DFT results

## V3MoN4 [P63/mmc]
r2SCAN results
maximum local magnetic moment: 1.12 Bohr magnetons
Js: 0.00 T
absolute value of the spin polarization at EF: 0.00 %
lowest energy among non-FM spin configurations, referenced to FM: -100 meV per magnetic atom

## pyrite-type AuSb2
r2SCAN+rVV10 results
shear modulus: 31 GPa
Young's modulus (Y): 83 GPa